First-principles data

## β-Si3N4(0001) with 6.0 NH2 and 6.0 NH per nm², band of the bend of NH bonded to two Si (the highest in wavenumber of 4 such; one mode per cell) at the reacting site after the step N-HfCl3* + NH3 → N-HfCl2(NH2)* + HCl (earlier: HfCl4 binds at N-H and loses Cl as HCl), 1.5 nm² cell
r²SCAN+rVV10 results
remark: such values missed their lab check in r2SCAN+rVV10; the product may have lower forms
ν̃_harm: 1282 cm^-1
harmonic frequency of the deuterated isotopologue (D replacing H): 1025 cm^-1

## α-cristobalite SiO2(101) with a single-silanol density of 4.9 nm⁻², band of the O-H stretch of OH bonded to Si (one mode per cell) at the reacting site after the step O-H* + Mo(NtBu)2(NMe2)2 → O-Mo(NtBu)2(NMe2)* + HNMe2, computational cell 1.6 nm² in area
rev-vdW-DF2 results
remark: such values missed their lab check in r2SCAN+rVV10; the product may have lower forms
ν̃_harm: 3627 cm^-1

## diamond cubic Si (space group Fd-3m), Au on Si's site next to B on Si's site, charge 0, Cs but nearly C3v symmetry, local vibrational mode: the 2nd highest of 2
RPBE at r²SCAN's lattice results
remark: the ground state's spin is unsure; another spin is lower in r2SCAN
harmonic frequency calculated in the 64-atom host supercell with one k-point: 640 cm^-1

## wurtzite GaN (space group P63mc), Fe on Ga's site next to interstitial H, charge 0, Cs symmetry, local vibrational mode: the 3rd highest of 4, a bend or wag of H across its bond to N
RPBE at r²SCAN's lattice results
ν_harm: 856 cm^-1

## m-hafnia, C–Sr defect pair (C(O)–Sr(Hf)), charge +2, at a 3-fold site of O, C1 symmetry, local vibrational mode: the 2nd highest of 3, mainly a stretch of O-C
DFT-r2SCAN results
remark: its lab check passed, but had no case like this
ν_harm: 1088 cm^-1
ω_harm (¹²C → ¹³C at the defect's C): 1059 cm^-1
harmonic frequency ω with an O atom 1.35 Å away from the defect's C labeled as ¹⁸O instead of ¹⁶O: 1072 cm^-1